We ran r2SCAN+D3(BJ) on In₂Ga₃As₄Sb (No. 8) (remark: doubtful: it includes the strain energy of another functional's geometry) and found that its formation energy is -0.36 eV atom⁻¹.
When neutral Zn_Mg in MgZn₂O₃ (No. 36) (24-atom cell, from the pure elements) is calculated with PBE+D3(BJ) (remark: doubtful: it includes the strain energy of another functional's geometry), the defect formation enthalpy ΔHf is 2.61 eV.
We ran PBE on the HfTiC₂(101̄0) surface (No. 166) (4.6 Å film) and found that its WF is 3.64 eV.
When the VNbO₄(100) surface (No. 44) (7.9 Å film) is calculated with r2SCAN, the ionization potential (IP) is 4.41 eV.